Simulation summary

Crystal, System, Method, Remark, Isotropic hyperfine coupling constant of ¹⁷⁷Hf [MHz], Axial part (A∥ − A_iso)/2 of the ¹⁷⁷Hf hyperfine tensor [MHz]
m-HfO2, "missing Hf atom (v_Hf), charge -3, spin 1/2, about C1 symmetry, nucleus: Hf with 7 O at 2.05 to 2.25 Å, 4.05 Å from the atom with the most spin", DFT-HSE06, this charge is never the stable one; the isotropic part lacks core polarization, 11.6, 2.45